First-principles data

Q: What does DFT-HSE06 give for SrPt2SbGe (space group P4/nmm, no. 129)?
A: The electronic DOS in a window of about ±0.2 eV centered on the Fermi energy is 0.387 states/eV per atom.

Task: estimate the mBEEF result for Ba2Au6SiGe (space group P4mm, no. 99) (6 GPa) (remark: doubtful: the k-mesh, or the interpolation on it, may be too coarse).
Answer: electronic DOS in a window of about ±0.2 eV centered on the Fermi energy 0.411 states/eV per atom

Q: What does DFT-PBEsol give for Ti3NbMo4 (space group P4/mmm, no. 123)?
A: The electronic DOS in a window of about ±0.2 eV centered on the Fermi energy is 1.355 states/eV per atom.

Q: What does DFT-r2SCAN give for LaSc2Si4 (space group Immm, no. 71)?
A: The electronic DOS in a window of about ±0.2 eV centered on the Fermi energy is 0.415 states/eV per atom.

Q: What does DFT-PBEsol give for PdCoSn (space group P4/nmm)?
A: The electronic DOS in a window of about ±0.2 eV centered on the Fermi energy is 1.192 states/eV per atom, the spin polarisation of the electronic states near the Fermi level is -71.41 % and the maximum local spin moment is 0.907 Bohr magnetons.

Q: What does DFT-r2SCAN give for NiAs-type AuSn (+0.75% uniaxial deformation along [0001])?
A: The electronic DOS in a window of about ±0.2 eV centered on the Fermi energy is 0.319 states/eV per atom and the average v_F is 12.01 10⁵ m/s.

Task: estimate the DFT-r2SCAN result for Co4Ru5 (space group I4/mmm, no. 139).
Answer: electronic DOS in a window of about ±0.2 eV centered on the Fermi energy 1.166 states/eV per atom

Q: What does DFT-HSE06 give for Mn2Fe5Pd (space group P4mm, no. 99)?
A: The electronic DOS in a window of about ±0.2 eV centered on the Fermi energy is 0.457 states/eV per atom, the spin polarisation of the electronic states near the Fermi level is -62.08 % and the maximum local spin moment is 3.793 Bohr magnetons.

Task: estimate the DFT-HSE06 result for CrCu2ZnN (space group P4/mmm, no. 123) (-4.5% biaxial strain parallel to (001)).
Answer: electronic DOS in a window of about ±0.2 eV centered on the Fermi energy 0.166 states/eV per atom, spin polarisation of the electronic states near the Fermi level -22.32 % and maximum local spin moment 2.801 Bohr magnetons

Q: What does WC give for MgHfPtZn (space group P42/mmc)?
A: The electronic DOS in a window of about ±0.2 eV centered on the Fermi energy is 0.468 states/eV per atom.

Q: What does WC give for Cu3Ga (space group Fm-3m, no. 225) (in the Co3Ga lattice)?
A: The electronic DOS in a window of about ±0.2 eV centered on the Fermi energy is 0.251 states/eV per atom and the average v_F is 12.19 10⁵ m/s.

Q: What does r²SCAN+D3(BJ) give for PbGe3C2 (space group P3m1, no. 156) (remark: doubtful)?
A: The electronic DOS in a window of about ±0.2 eV centered on the Fermi energy is 0.104 states/eV per atom.

Task: estimate the r²SCAN+rVV10 result for 1T-TaTe2 (space group P-3m1, no. 164).
Answer: electronic DOS in a window of about ±0.2 eV centered on the Fermi energy 0.579 states/eV per atom, average v_F 5.161 10⁵ m/s and relative total energy (P63/mmc phase taken as zero) 8.85 meV per atom

Task: estimate the AM05 result for FeV2InN (space group P4/mmm, no. 123).
Answer: electronic DOS in a window of about ±0.2 eV centered on the Fermi energy 0.918 states/eV per atom, spin polarisation of the electronic states near the Fermi level -23.26 % and maximum local spin moment 1.771 Bohr magnetons

Q: What does DFT-PBEsol give for Sr2Fe4GeP3 (space group Amm2) (+0.75% shear strain between [100] and [010])?
A: The electronic DOS in a window of about ±0.2 eV centered on the Fermi energy is 0.535 states/eV per atom, the strain energy is 0.226 meV per atom and the shear component of the stress tensor is 0.620 GPa.

Q: What does DFT (LDA) give for ZrSnSe2Te2 (space group P2/m)?
A: The electronic DOS in a window of about ±0.2 eV centered on the Fermi energy is 0.370 states/eV per atom, the G_Hill is 13.96 GPa, the Young's modulus E in the Hill approximation is 37.03 GPa and the polycrystalline Poisson's ratio ν (Hill average) is 0.327.